DFT results

orthorhombic europium trifluoride by HSEsol => total magnetic moment per atom 1.50 μ_B/atom